Computed values

Au4Ni [I4/mmm] by HISS => calculated band gap 0.00 eV
MgInGaSiO6 [R3] by BEEF-vdW => hole mass (harmonic mean over directions) 1.900 m_e